Simulation summary

crystal & symmetry & system & functional & remark & result \\
\hline
AgAuSb$_{2}$Te$_{2}$ & Cm, #8 & - & HSEsol+SOC & - & DOS within ~0.4 eV of E$_{F}$ 0.190 states/eV per atom; formation energy referenced to the C2/m phases of AgSbTe and AuSbTe 11.35 meV/atom \\
AuAg$_{3}$ & Pnma, #62 & - & r2SCAN+SOC & - & DOS within ~0.4 eV of E$_{F}$ 0.243 states/eV per atom \\
Cr$_{7}$Se$_{8}$ & C2/m, #12 & - & optB86b-vdW & - & DOS within ~0.4 eV of E$_{F}$ 0.619 states/eV per atom; spin polarization near E$_{F}$ 6.83 %; maximum site-projected spin moment 3.164 Bohr magnetons \\
Co$_{5}$NiCu$_{2}$ & Pmm2, #25 & - & AM05 & - & DOS within ~0.4 eV of E$_{F}$ 1.150 states/eV per atom; spin polarization near E$_{F}$ -65.43 %; maximum site-projected spin moment 1.593 Bohr magnetons \\
Ir7Ga & Fm-3m & Ni substituting for Ir (next to 12 Ir), 14.3% Ni & mBEEF & - & DOS within ~0.4 eV of E$_{F}$ 1.126 states/eV per atom \\
Ca5Cu2In & Fmmm & neutral Ca vacancy (9-fold site), 32-atom cell & HSE12s & - & DOS within ~0.4 eV of E$_{F}$ 0.532 states/eV per atom \\
fluorite-type PtGa$_{2}$ & Fm$\bar{3}$m, #225 & - & GGA-PBEsol & doubtful & DOS within ~0.4 eV of E$_{F}$ 0.356 states/eV per atom \\
rock-salt GaTe & Fm$\bar{3}$m, #225 & Ge-on-Ga substitution, 1 in 27 & DFT-LDA & doubtful & DOS within ~0.4 eV of E$_{F}$ 0.471 states/eV per atom \\
Ta$_{2}$NbW$_{9}$ & Immm, #71 & - & r2SCAN+SOC & - & DOS within ~0.4 eV of E$_{F}$ 0.377 states/eV per atom \\
Ge$_{2}$SiC & R3m, #160 & Ga-on-Si substitution (next to 3 C and 1 Si), 25% Ga & optB86b-vdW & - & DOS within ~0.4 eV of E$_{F}$ 0.165 states/eV per atom \\
MgYAu4Al2 & R-3m & - & HSE & - & DOS within ~0.4 eV of E$_{F}$ 0.296 states/eV per atom \\
TiTa$_{5}$Al$_{2}$C$_{4}$ & P$\bar{3}$m1, #164 & Zr-on-Ta substitution (site 2 of 3), 1 in 20 & GGA-PBEsol & - & DOS within ~0.4 eV of E$_{F}$ 0.271 states/eV per atom \\
Nb$_{5}$Se$_{4}$ & I4/m, #87 & - & r²SCAN & - & DOS within ~0.4 eV of E$_{F}$ 0.521 states/eV per atom \\
BaPd$_{6}$Sb$_{4}$ & P$\bar{6}$m2, #187 & - & DFT-LDA & - & DOS within ~0.4 eV of E$_{F}$ 0.500 states/eV per atom \\
Sr$_{2}$N$_{2}$Cl & C2/c, #15 & neutral Cl-on-N antisite defect, 30-atom cell & HSE & - & DOS within ~0.4 eV of E$_{F}$ 0.118 states/eV per atom \\
Lu$_{5}$Sn$_{3}$O & Fmmm, #69 & P-on-O substitution, 1 in 4 & HSE & - & DOS within ~0.4 eV of E$_{F}$ 0.463 states/eV per atom \\